Simulation summary

Within r2SCAN+rVV10, Cs₃GeTe₃(010) (space group C2/c, monoclinic) is found to have a surface energy per unit area of 0.27 J/m².

PrRu₄As₁₂(110) (space group Im3̄, cubic) was studied in r2SCAN meta-GGA, where its surface energy per unit area equals 1.27 J/m².

The (100) surface of Cu2HgGeTe3S (space group Cm) was studied in r2SCAN meta-GGA, where its surface energy per unit area equals 0.35 J/m².

Within r2SCAN meta-GGA, the (012) surface of V5InC2 (space group Immm) is found to have a surface energy per unit area of 2.24 J/m².

Within r2SCAN meta-GGA, HfAl₄C₄(0001) (space group P3̄m1, trigonal) is found to have a surface energy per unit area of 1.19 J/m².

Within r2SCAN meta-GGA, Zr₆C₂O(110) (space group Pnnm, orthorhombic) is found to have a surface energy per unit area of 2.01 J/m².

The (001) face of rubidium tetracyanoplatinate (Rb₂Pt(CN)₄) (space group P2₁/c, monoclinic) was studied in r2SCAN+rVV10, where its surface energy per unit area equals 0.23 J/m².

Pd₂Pt₃(101) (space group I4/mmm, tetragonal) was studied in r2SCAN meta-GGA, where its surface energy per unit area equals 1.87 J/m².

C14 Ti₂Ni₃Si(213̄0) was studied in r2SCAN meta-GGA, where its surface energy per unit area equals 2.52 J/m².

BaSrHfSnO₆(110) (space group F4̄3m, cubic) was studied in r2SCAN meta-GGA, where its surface energy per unit area equals 1.46 J/m².

Within r2SCAN meta-GGA, Mn₄C(210) (space group Pm3̄m, cubic) is found to have a surface energy per unit area of 2.13 J/m².

Ta₅Si₃B(112̄0) (space group P6₃/mcm, hexagonal) was studied in r2SCAN meta-GGA, where its surface energy per unit area equals 2.48 J/m².